compound, space group, method, heat of formation [eV atom⁻¹]
KBaLu3O6, C2, r2SCAN, -3.32
La3RuI3, "P-31m, trigonal", r²SCAN+rVV10, -1.11
Cu2HfCl4F2, "Fmmm, orthorhombic", r²SCAN+rVV10, -1.94
Zr6FeAl2, "P-62m, hexagonal", PBE, -0.31